Si(100)-(2×1) with Br-saturated dimers (1 Br on each dimer Si), one impact of a neutral 15 eV Ar atom, incident along the normal, on a line that passes 0.93 Å from Br 2.1 Å above the top and 0.70 Å from Si at the top, slab at 0 K
functional: DFT (r2SCAN)
remark: not checked against measurements; one trajectory, not a mean
energy of the relaxed post-impact slab and all outgoing species at rest, relative to the initial slab plus the isolated projectile: 3.40 eV